| Crystal | Symmetry | Case | Functional | Remark | Result |
|---|---|---|---|---|---|
| AlN | P63mc | ordered alloy with Mg on 1 of 8 Al sites, wurtzite structure, neutral Al7MgN8 cell of symmetry P3m1, in tension along [0001], other stresses relaxed | r²SCAN | - | volume change (at 1% tensile strain) 0.5 %; volume change (at 2.5% tensile strain) 1.4 %; volume change (at 5% tensile strain) 3.0 %; volume change (at 7.5% tensile strain) 4.7 %; volume change (at 10% tensile strain) 6.7 %; volume change (at 12.5% tensile strain) 8.8 % |
| intermetallic RuAl | Pm3̄m, cubic | fully relaxed (110)[11̄1] shear deformation | r²SCAN | past the first instability in r2SCAN | volume change (at 21% shear strain) 1.9 %; volume change (at 24.5% shear strain) 2.5 %; volume change (at 28% shear strain) 3.1 % |
| Si | Fd3̄m, cubic | one-dimensional strain normal to (111), laterally clamped | r²SCAN | - | volume change (at 1.2% tensile strain) 1.2 %; volume change (at 3% tensile strain) 3.0 %; volume change (at 6% tensile strain) 6.0 %; volume change (at 9% tensile strain) 9.0 %; volume change (at 12% tensile strain) 12.0 %; volume change (at 15% tensile strain) 15.0 % |
| indium phosphide InP | F4̄3m, cubic | ordered S-for-P substitution (1 per 8 P sites), In₈P₇S (F4̄3m), uncharged cell, pure shear stress on (111) along [112̄], other stresses zero | r²SCAN | - | volume change (at 42% shear strain) -8.2 %; volume change (at 43.9% shear strain) -8.9 %; volume change (at 45.5% shear strain) -9.6 %; volume change (at 47.2% shear strain) -10.4 %; volume change (at 49% shear strain) -11.3 % |
| BN | F-43m | in shear on (111) along [11-2], other stresses relaxed | r²SCAN | - | volume change (at 21% shear strain) 0.5 %; volume change (at 24.5% shear strain) 0.7 %; volume change (at 28% shear strain) 0.9 %; volume change (at 30.6% shear strain) 1.0 %; volume change (at 31.5% shear strain) 1.2 %; volume change (at 32.4% shear strain) 1.6 % |
| TiN | Fm-3m | in tension along [221], other stresses relaxed | r²SCAN | - | volume change (at 1% tensile strain) 0.5 %; volume change (at 2.5% tensile strain) 1.3 %; volume change (at 5% tensile strain) 2.7 %; volume change (at 7.5% tensile strain) 4.1 %; volume change (at 10% tensile strain) 5.6 %; volume change (at 12.5% tensile strain) 7.0 % |
| Ge | Fd3̄m, cubic | ordered Si-for-Ge substitution (1 per 2 Ge sites), GeSi (F4̄3m), uncharged cell, pure shear stress on (111) along [112̄], other stresses zero | r²SCAN | - | volume change (at 1.4% shear strain) 0.0 %; volume change (at 3.5% shear strain) 0.0 %; volume change (at 7% shear strain) 0.0 %; volume change (at 10.5% shear strain) -0.1 %; volume change (at 14% shear strain) -0.4 %; volume change (at 17.5% shear strain) -0.7 % |
| SiC | F4̄3m, cubic | fully relaxed (111)[112̄] shear deformation | r²SCAN | - | volume change (at 42% shear strain) -4.7 %; volume change (at 45.5% shear strain) -5.7 %; volume change (at 49% shear strain) -6.9 %; volume change (at 52.5% shear strain) -9.0 % |
| C | Fd3̄m, cubic | compressed along the [100] axis, cell otherwise free to relax | r²SCAN | - | volume change (at 24% compressive strain) -12.5 %; volume change (at 26% compressive strain) -12.7 %; volume change (at 28% compressive strain) -12.9 %; volume change (at 30% compressive strain) -12.9 % |
| Si₃N₄ | P6₃/m, hexagonal | β-Si₃N₄ prototype, stretched along [101̄1] with all other strains free to relax | r²SCAN | - | volume change (at 1% tensile strain) 0.4 %; volume change (at 2.5% tensile strain) 1.1 %; volume change (at 5% tensile strain) 2.3 %; volume change (at 7.5% tensile strain) 3.4 %; volume change (at 10% tensile strain) 4.6 %; volume change (at 12.5% tensile strain) 5.8 % |
| Al | Fm-3m | under a constant hydrostatic pressure of 8 GPa, in tension along [100], other stresses relaxed, stress and strain counted from the hydrostatic state | r²SCAN | past the first instability in r2SCAN | volume change (at 32.5% tensile strain) 19.8 %; volume change (at 35% tensile strain) 21.6 %; volume change (at 37.5% tensile strain) 23.4 %; volume change (at 40% tensile strain) 25.3 %; volume change (at 42.5% tensile strain) 27.1 % |
| Ta | Im3̄m, cubic | fully relaxed (110)[11̄1] shear deformation | r²SCAN | the structure may change to another form before the highest stress | volume change (at 12.2% shear strain) 0.4 %; volume change (at 14% shear strain) 0.6 %; volume change (at 17.5% shear strain) 0.9 %; volume change (at 21% shear strain) 1.3 %; volume change (at 22.8% shear strain) 1.4 %; volume change (at 24.5% shear strain) 1.5 % |
| nickel silicide NiSi | Pnma, orthorhombic | MnP-type cell with c > a > b, [001] shear loading on (010), otherwise stress-free | r²SCAN | - | volume change (at 12.2% shear strain) 1.3 %; volume change (at 14% shear strain) 1.8 % |
| SiO₂ | P3₁21, trigonal | α-quartz phase, under hydrostatic tensile stress | r²SCAN | the structure may change to another form before the highest stress; past the peak, where the crystal may have given way | volume change (at 19% mean linear strain) 68.5 % |
| LiTaO3 | R3c | LiNbO3-type structure, in tension along [2-1-13], other stresses relaxed | r²SCAN | - | volume change (at 1% tensile strain) 0.5 %; volume change (at 2.5% tensile strain) 1.2 %; volume change (at 5% tensile strain) 2.6 %; volume change (at 7.5% tensile strain) 4.1 %; volume change (at 8.8% tensile strain) 5.1 %; volume change (at 10% tensile strain) 6.2 % |
| magnesium oxide MgO | Fm3̄m, cubic | tensile loading in the [100] direction, uniaxial stress state | r²SCAN | - | volume change (at 1% tensile strain) 0.5 %; volume change (at 2.5% tensile strain) 1.4 %; volume change (at 5% tensile strain) 2.8 %; volume change (at 7.5% tensile strain) 4.3 %; volume change (at 10% tensile strain) 5.9 % |